DFT results

When Ag2Zn3Al2 (C2/m) is calculated with HISS, the density of states within about 0.4 eV of the Fermi level is 0.253 states/eV per atom.
We ran r2SCAN+rVV10 on Cr2Nb2C3Si (P3m1) and found that its density of states within about 0.4 eV of the Fermi level is 0.427 states/eV per atom, its spin polarisation near the Fermi level is 26.78 % and its largest spin moment on one atom is 2.165 μB.
We ran optPBE-vdW on a neutral vacant magnesium site in Mg2Ir2Si (P4/mbm) (calculated in a cell of 40 atoms) and found that its density of states within about 0.4 eV of the Fermi level is 0.370 states/eV per atom.
We ran r2SCAN+SOC on a calcium substitutional on strontium in SrCuO2 (Cmcm) (on 1 of 8 sublattice sites) and found that its density of states within about 0.4 eV of the Fermi level is 0.174 states/eV per atom.
We ran PBEsol on Nb11ReAl4 (P1) (middle pair) and found that its density of states within about 0.4 eV of the Fermi level is 1.104 states/eV per atom and its interaction energy of the pair (negative for attraction) is -0.009 eV.
We ran r²SCAN on a carbon substitutional on boron in Pt3B (P222_1) (on 1 of 8 sublattice sites) and found that its density of states within about 0.4 eV of the Fermi level is 0.422 states/eV per atom.
When Cs2RbKCd4Sb2As2 (P1) is calculated with PBEsol, the density of states within about 0.4 eV of the Fermi level is 0.090 states/eV per atom and the energy of mixing from CsRbCd2SbAs and CsKCd2SbAs in the P1 structure is -0.361 meV/atom.
When a sodium substitutional on barium in cubic perovskite BaMoO3 (x_Na = 25%) is calculated with LDA, the density of states within about 0.4 eV of the Fermi level is 0.323 states/eV per atom.
We ran HSE06 on CoPtGe2 (P2_1/m) and found that its density of states within about 0.4 eV of the Fermi level is 0.143 states/eV per atom.
We ran PBEsol on a phosphorus substitutional on selenium in Sc2SeS (P6_3/mmc) (on 1 of 8 sublattice sites) and found that its density of states within about 0.4 eV of the Fermi level is 0.362 states/eV per atom.
We ran SCAN+rVV10 on GeSi13C2 (Cm) and found that its density of states within about 0.4 eV of the Fermi level is 0.084 states/eV per atom.
When BaSr2Ag3O6 (C2/m) is calculated with HSEsol, the density of states within about 0.4 eV of the Fermi level is 0.126 states/eV per atom and the energy of mixing from SrAgO2 and BaAgO2 in the P4/mmm structure is 7.171 meV/atom.
When a freestanding sheet of NiTa2Se6 is calculated with HISS, the density of states within about 0.4 eV of the Fermi level is 0.095 states/eV per atom.
We ran PBEsol on a nitrogen substitutional on oxygen (site 3 of 3) in BaRu2O8 (P-1) (on 1 of 24 sublattice sites) (remark: doubtful: it relaxed to a cell whose proportions differ from the given one's by over 8%) and found that its density of states within about 0.4 eV of the Fermi level is 0.547 states/eV per atom, its spin polarisation near the Fermi level is 38.31 %, its net spin moment of the cell is 4.96 μB and its largest spin moment on one atom is 0.416 μB.
We ran r2SCAN+D3(BJ) on Sr6IrRh (Amm2) and found that its density of states within about 0.4 eV of the Fermi level is 0.569 states/eV per atom.
When an iron substitutional on nickel (next to 5 Co, 4 Ni and 3 Pd) in Co4Pd3Ni3 (Cm) (on 1 of 9 sublattice sites) is calculated with r²SCAN, the density of states within about 0.4 eV of the Fermi level is 0.925 states/eV per atom, the spin polarisation near the Fermi level is -71.42 %, the net spin moment of the cell is 35.1 μB and the largest spin moment on one atom is 3.217 μB.